Computed values

a-InGaZnO₄ (low density, 4.75 g/cc), O atom (bonded to 1 In, 1 Ga and 2 Zn; 3.17 Å from the defect) at interstitial H (charge +1; as a hydroxyl; nearest metals Zn at 2.4 Å, Zn at 2.4 Å, Ga at 2.7 Å, In at 2.9 Å and Zn at 3.4 Å) | DFT (r2SCAN) (remark: such values missed their lab check; a learned potential made the glass) | NQCC C_Q for ¹⁷O: 2.49 MHz | quadrupolar asymmetry: 0.82